Simulation summary

B$_{3}$BeNaO$_{6}$ in C222$_{1}$, temperature: 900, phases: crystal; r²SCAN; AIMD crystal volume at 900 K: 10.78 Å^3/atom